{"compound": "cubic Mn3Se4", "space_group": "Fd-3m", "method": "SevenNet-0 (machine-learned potential)", "remark": "not the ground state", "formation energy [eV/atom]": -0.43}
{"compound": "tetragonal ordered Ta0.1Nb0.9", "space_group": "P4/mmm", "method": "MACE-MPA-0 (machine-learned potential)", "formation energy [eV/atom]": 0.00}